{"formula": "hexagonal NaBrF2", "sg": "P63/mmc", "case": "at a pressure of 8 GPa", "xc": "GGA-PBEsol", "remark": "doubtful", "static dielectric constant": 5.0}
{"formula": "trigonal Cs3F2Cl", "sg": "P-3m1", "xc": "WC", "electron effective mass [electron masses]": 0.42}
{"formula": "Ba4Mn4Sn3Ge", "sg": "I4mm", "xc": "GGA-PBEsol", "remark": "not the ground state", "magnetic moment [μB per atom]": 1.29}
{"formula": "monoclinic Cs2KRbPt2C4", "sg": "Cm", "case": "-3% (010) biaxial strain, out-of-plane dimension fixed", "xc": "HSE", "theoretical smallest direct gap [eV]": 1.681, "energy relative to the unstrained cell [meV/atom]": 29.09, "mean in-plane stress, positive in tension [GPa]": -6.040}